Computed values

HSE06 hybrid DFT run on Mo3W4 (space group R-3m), +1.2% biaxial strain parallel to (0001) finished: D(E) averaged from about 0.2 eV below to about 0.2 eV above EF = 0.374 states/eV per atom, energy difference ΔE with respect to the unstrained lattice = 7.853 meV per atom, avg. in-plane stress (+ = tension) = 6.410 GPa
HSE06 hybrid DFT run on K3SeTaTe3 (space group R3m) finished: theoretical band gap = 2.06 eV
r2SCAN meta-GGA run on Co2La2Pb (space group R-3m), same cell size and shape as La2Co2Ge finished: average nearest-neighbor distance = 2.628 Å, average of the 6 shortest interatomic distances from the Pb site = 2.511 Å
DFT (PBEsol) run on Au3CsRb2Sb2 (space group R-3m), same cell size and shape as CsK2Au3Sb2 finished: theoretical band gap = 0.83 eV
r2SCAN meta-GGA run on TiPdSi (space group Pnma) finished: mean atomic volume = 14.7 Å³ per atom
HSE12 run on silicon-V, relaxed from Cmcm finished: D(E) averaged from about 0.4 eV below to about 0.4 eV above EF = 0.300 states/eV per atom, ΔE relative to P6/mmm = 0.00 meV per atom
SevenNet-l3i5+D3(BJ) (machine-learned potential) run on Cd5Mg2Se2Te5 (space group R3m) finished: bulk modulus B = 40 GPa
r²SCAN+D3(BJ) run on HfSe2Te2Zr (space group P-3m1), +1% (0001) biaxial strain, out-of-plane dimension fixed finished: energy difference ΔE with respect to the unstrained lattice = 1.665 meV per atom, avg. in-plane stress (+ = tension) = 1.077 GPa